Simulation summary

Yb₂CdS₄ (ytterbium cadmium sulfide) (I4₁/amd, no. 141), In_Cd, 1 in 4 / vdW-DF2 / density of states within about 0.4 eV of the Fermi energy 0.079 states/eV per atom
Y₂HfO₅ (yttrium hafnium oxide) (Cmcm, no. 63), (001) slab, 5.4 Å film / DFT (r2SCAN) / ionization energy 4.2 eV
rhombohedral chromium(III) chloride, two-dimensional (2D) nanosheet, 2 layers / mBEEF / magnetic moment per atom 0.8 μB/atom
Ba-Ca-Au compound Ba₂CaAu (R3m, no. 160), (11-20) slab, 6.7 Å film / DFT-PBEsol / vacuum work function 2.6 eV
Au₄Si (gold silicide), (110)-oriented slab, about 8 Å thick, with Cu for the outermost Au / hybrid DFT (HSE06) / ionization energy 4.8 eV
Zn-In-Al compound Zn₂InAl₂, (100)-oriented slab, about 10 Å thick (on the ordered crystal's own axes), with Tl for the outermost In / HISS / density of states within about 0.2 eV of the Fermi energy 0.324 states/eV per atom
MgSbSe₂Br(010) surface (C2/m, no. 12), 7.9 Å film / hybrid DFT (HSE06) / electron affinity (EA) 3.8 eV
ordered Ru₂Si₀.₇₅Ge₀.₂₅ (Pm, no. 6) / PET-OMat-S (machine-learned potential) / polycrystalline transverse sound velocity 3.143 km s⁻¹ / θ_D^el 441.1 K
majindeite (Mg₂Mo₃O₈), Si_O (next to 2 Mg and 2 Mo), 1 in 16 / WC (remark: doubtful: the cells may differ in a second way, such as a distortion that only some of them made, so their differences needn't come from the stated change) / density of states within about 0.4 eV of the Fermi energy 0.211 states/eV per atom
Sc-Ru-Ni compound Sc₃Ru₂Ni (P4/mmm, no. 123), Mn_Ni, 1 in 4 / r²SCAN+rVV10 / density of states within about 0.4 eV of the Fermi energy 0.465 states/eV per atom / spin polarization near the Fermi level -4.80 % / total magnetization of the cell 3.578 μB / maximum local spin moment 3.869 μB
FeCo3Ni8 (P-31m) / DFT (LDA) / density of states within about 0.4 eV of the Fermi energy 1.258 states/eV per atom / spin polarization near the Fermi level -54.97 % / maximum local spin moment 2.599 μB
CaInAlS₄ (calcium indium aluminum sulfide) (Cmcm, no. 63), In_Al×, 28-atom cell / TM / calculated max. energy gap near E_F 1.686 eV / calculated highest occupied to lowest unoccupied eigenvalue gap 1.686 eV
ordered In₀.₂₅Al₀.₇₅P (R3m, no. 160), Liᵢ×, 32-atom cell / DFT (r2SCAN) / largest host-atom relaxation distance 0.086 angstrom
SnPt₃S₄Se₄ (Cm, no. 8), V_Pt× (next to 3 S and 3 Se), 36-atom cell, from the pure elements / DFT (LDA) (remark: doubtful: it includes the strain energy of another functional's geometry) / energy of formation 3.3 eV
Pt12Pd3Ga (P4/mmm), neutral Pd vacancy (site 1 of 2), 32-atom cell / DFT-PBEsol / density of states within about 0.4 eV of the Fermi energy 1.162 states/eV per atom
Mo₃CoNi₂Si₃ (molybdenum cobalt nickel silicide) (Imm2, no. 44), (100) slab, 5.5 Å film / DFT (r2SCAN) / specific surface energy 2.1 J/m2
Mn-Rh-In compound MnRh₂In (P4/mmm, no. 123), Rh_In×, under -1% of biaxial strain in the (001) plane, 32-atom cell, from the pure elements / MACE-MPA-0 (machine-learned potential) / energy of formation 1.2 eV
TlCuHfS3 (Cmcm), Ta substituting for Hf, 1 in 6 / DFT-PBEsol / energy of substitution 2.3 eV
BaCuO2 (P3121), (10-10) surface, 16.3 Å film / DFT (r2SCAN) / specific surface energy 0.7 J/m2
InGa4AlSb6 (P2), P substituting for Sb (next to 1 Al, 2 Ga and 1 In), 1 in 24 / DFT-PBEsol / energy of substitution -0.3 eV
Mn-Co-Fe compound Mn₂CoFe₃ (P-3m1, no. 164) / MEAM (force field) / modulus of rigidity (Hill average) 71.76 GPa / Hill-averaged Young's modulus 189.2 GPa / max. Γ phonon freq. (computed cell) 280.2 cm-1 / mixing energy relative to CoFe and MnFe in the Pm-3m structure -16.73 meV atom⁻¹ / polycrystalline Poisson's ratio ν (Hill average) 0.318 / polycrystalline longitudinal elastic wave velocity v_l 5.843 km s⁻¹
RbAuZnS2 (C2/m), Br substituting for S, 1 in 12 / DFT (r2SCAN) / energy of substitution 1.3 eV
Sc-Pd-Ag-In compound Sc₄Pd₂AgIn (R-3m, no. 166), (10-10) slab, 5.5 Å film / DFT-PBEsol / specific surface energy 1.4 J/m2
BaAlGe (barium aluminum germanide) (P-6m2, no. 187) / AM05 / density of states within about 0.4 eV of the Fermi energy 0.529 states/eV per atom